Calculated properties

Formula & Space group & Functional & Result \\
\hline
Te4IBr & C2/m & hybrid DFT (HSE06) & theoretical energy band gap 0.4 eV \\
Zr2BeSi3 & P-6m2, hexagonal & DFT (r2SCAN) & ρ 4.92 g/cm³; density of states at the Fermi level 0.436 per eV per atom \\